First-principles data

| crystal | space group | functional | result |
|---|---|---|---|
| La2PtSe | R-3m | r²SCAN+rVV10 | D(EF) with spin-orbit interaction 0.33 per eV per atom |
| Pt6Cu5B | Immm, No. 71 | r2SCAN meta-GGA | mean Bader atomic volume of platinum 16.5 Å^3; mean Bader atomic volume of copper 10.1 Å^3; mean Bader atomic volume of boron 6.7 Å^3 |
| LaRu2RhB2 | Cmmm, No. 65 | r2SCAN meta-GGA | occupation n_4d per Rh atom 8.1; occupied Rh 4d band center relative to the Fermi level -2.87 eV; occupation n_2p per B atom 2.3; occupied B 2p band center relative to the Fermi level -3.77 eV |
| ScZr2Zn6 | P6/mmm | r2SCAN meta-GGA | Zr quadrupolar coupling magnitude 48.5 MHz; frequency of the uppermost Zr NQR line 14.5 MHz; principal component of the electric field gradient at the zinc site 5.90 ×10²¹ V/m²; electric field gradient asymmetry η at the zinc nucleus 0.39; Zn quadrupolar coupling magnitude 17.4 MHz; frequency of the uppermost Zn NQR line 5.08 MHz |
| Sr2Zn4InSi3 | P-4m2, No. 115 | r2SCAN meta-GGA | principal component of the electric field gradient at the strontium site 2.75 ×10²¹ V/m²; electric field gradient asymmetry η at the strontium nucleus 0.43; Sr quadrupolar coupling magnitude 20.3 MHz; frequency of the uppermost Sr NQR line 3.33 MHz; principal component of the electric field gradient at the indium site -17.1 ×10²¹ V/m²; electric field gradient asymmetry η at the indium nucleus 0.00 |
| Nb6VAl | Cmmm, No. 65 | r2SCAN meta-GGA | g(EF) 0.94 per eV per atom |
| MgCu2Au2 | C2/m, No. 12 | r2SCAN meta-GGA | ε1 at 633 nm -14; Im(ε) at 633 nm 5.5 |
| VRuRh2 | P4/mmm, No. 123 | r2SCAN meta-GGA | ε1 at 633 nm -4.6; Im(ε) at 633 nm 63 |
| K2Y2HfSe6 | C2/m, No. 12 | r²SCAN+rVV10 shifted to the HSE06 gap | static index of refraction (electronic only) 2.36; electronic part of the relative permittivity (εel) 5.55; optical constant n at 589 nm 2.55; long-wavelength Δn 0.198; 589 nm birefringence 0.295; threshold energy for direct absorption of 1 per micrometer 3.22 eV |
| AgZnGaS3 | Cm, No. 8 | r2SCAN meta-GGA | incompressibility 71 GPa |
| Ni2AuIn | Fm-3m | r2SCAN meta-GGA | volume-specific absorption cross-section σ_abs/V of a small sphere in H₂O (400–700 nm) 20 μm²/μm³; volume-specific absorption cross-section σ_abs/V of a small sphere in H₂O (700–1350 nm) 7.0 μm²/μm³ |
| LaMgAuP2 | P3m1, No. 156 | HSE06 hybrid DFT | calculated direct gap Eg^dir 1.52 eV; calculated Eg^SOC 0.81 eV; calculated smallest same-k valence-to-conduction gap with SOC 1.48 eV |
| RbMnPaO5 | Cc, No. 9 | r²SCAN+U | effective density of states in the valence band at 300 K 3.1e+20 per cm³; separation of the two highest valence bands in the VBM spin channel 0.15 eV; absolute energy difference between the majority- and minority-spin VBMs 1.15 eV |
| La5Sb3 | P63/mcm | r²SCAN+rVV10 | net spin moment μS from a spin-orbit calculation 1.73 μB per formula unit |
| RbUBr4 | C2/c | r²SCAN+U | hull distance 71 meV/atom; density ρ 4.82 g/cm^3 |
| NiRu3P8 | P2/m, No. 10 | r2SCAN meta-GGA | resistivity–mean free path product along the worst axis 66.1 ×10⁻¹⁶ Ω m² |
| Ba2La2Ge4O13 | C2/c, No. 15 | r2SCAN meta-GGA | occupation n_4s per Ge atom 0.5; barycentre of the filled part of the Ge 4s band referenced to the valence band edge Ev -6.45 eV; occupation n_4p per Ge atom 1.0; barycentre of the filled part of the Ge 4p band referenced to the valence band edge Ev -3.40 eV; occupation n_2p per O atom 5.0; barycentre of the filled part of the O 2p band referenced to the valence band edge Ev -1.69 eV |
| BaAuBi3 | Pmn21 | r²SCAN+rVV10 | free-carrier plasma frequency 2.89 eV; RMS Fermi velocity 5.02 ×10⁵ m/s; ρ·λ 33.1 ×10⁻¹⁶ Ω m²; ωp,min 2.76 eV; maximum plasma frequency 3.04 eV; ρ × λ (best axis) 30.8 ×10⁻¹⁶ Ω m² |
| Sr3TlBi2 | Immm, No. 71 | r²SCAN+rVV10 | calculated Eg 0.00 eV |
| RhPd5In6 | Cmmm | r2SCAN meta-GGA | occupation n_4d per Rh atom 8.5; occupied Rh 4d band center relative to the Fermi level -2.23 eV; occupation n_4d per Pd atom 9.4; occupied Pd 4d band center relative to the Fermi level -3.36 eV; occupation n_5s per In atom 1.0; occupied In 5s band center relative to the Fermi level -6.85 eV |
| CoNi2Cu | P4/mmm, No. 123 | r2SCAN meta-GGA | volume-specific absorption cross-section σ_abs/V of a small sphere in H₂O (400–700 nm) 15 μm²/μm³; volume-specific absorption cross-section σ_abs/V of a small sphere in H₂O (700–1350 nm) 3.2 μm²/μm³ |
| La3PdAg3 | Imm2, No. 44 | r2SCAN meta-GGA | ε1 at 633 nm -4.3; Im(ε) at 633 nm 10 |
| Ni9GaAs2 | P4/mmm, No. 123 | r2SCAN meta-GGA | principal component of the electric field gradient at the gallium site 0.06 ×10²¹ V/m²; electric field gradient asymmetry η at the gallium nucleus 0.00; Ga quadrupolar coupling magnitude 0.259 MHz; frequency of the uppermost Ga NQR line 0.129 MHz; principal component of the electric field gradient at the arsenic site 0.67 ×10²¹ V/m²; electric field gradient asymmetry η at the arsenic nucleus 0.00 |
| La5Si2Te2 | Cmce, No. 64 | r²SCAN+rVV10 | principal component of the electric field gradient at the silicon site 3.02 ×10²¹ V/m²; electric field gradient asymmetry η at the silicon nucleus 0.05; principal component of the electric field gradient at the tellurium site 1.41 ×10²¹ V/m²; electric field gradient asymmetry η at the tellurium nucleus 0.29 |